DFT results

When diffusion of subsurface Si toward the Pt(111) surface (from the preferred subsurface site in the top 2.15 Å to the preferred adsorption site, at 2.1 Si atoms per nm²) is calculated with rev-vdW-DF2 + harmonic transition-state theory (remark: not checked against measurements; metastable, as a structure with a displaced host atom lies lower; a lower route may have been missed; a lower minimum on the inner side makes the barrier from there higher; the saddle leads to a state with a displaced host atom), the log10 of the rate constant in s⁻¹ (200 °C) is 7.4, the log10 of the rate constant in s⁻¹ (300 °C) is 8.4 and the log10 of the rate constant in s⁻¹ (400 °C) is 9.1. We ran RPBE//rev-vdW-DF2 on the reaction Mo((CH3)3CN)2(N(CH3)2)2* → Mo((CH3)3CN)(N(CH3)2)2* + (CH3)3CN* on Mo(110) precovered with 11.4 Si per nm² (1.75 nm² cell) (remark: the surface itself rearranges) and found that its energy of the transition state relative to the gas-phase reactant is 1.95 eV and its energy of the transition state less that on the clean surface, both relative to the gas is 2.17 eV. When La in solid solution in RuTi (Pm-3m) (element-rich limits at μi = μi(pure element) or where a vacancy formation energy reaches zero, other compounds neglected) is calculated with RPBE on r2SCAN geometries (remark: the same calculation in r2SCAN missed its lab check; may not be converged with the cell's size; this route is in doubt), the equilibrium activation energy of diffusion by Ru vacancies, from its most stable site (Ru-rich) is 8.97 eV and the equilibrium activation energy of diffusion by Ru vacancies, from its most stable site (Ti-rich) is 4.53 eV. We ran r2SCAN + T-matrix and Boltzmann transport on an interstitial Ar atom in diamond (carbon) (BTE-RTA at 300 K, neutral defect density of 1e20 cm^-3) (remark: this method missed its lab check) and found that its phonon frequency (below which 50% of the heat is carried) is 4.9 THz and its phonon mean free path (below which 50% of the heat is carried) is 1900 nm.